Calculations on Pb₂S₄SeZn₃ in #44 with DFT-PBEsol (remark: doubtful: the gap is so narrow that the bands may be inverted) yield a conduction-band effective mass of 1.33 m_e.